Compound	Symmetry	Case	Functional	Theoretical band gap [eV]
C6H10O6	C2	-	evGW0@r²SCAN	8.64
CoRh4	I4/m	on the lattice of IrRh4	HSE06	0.00
Rb2PbHfSe4	P2/m	on the lattice of K2PbHfSe4	HSE06	1.12
KRbCd2Co2Cl12	C2	-	HSE06	3.50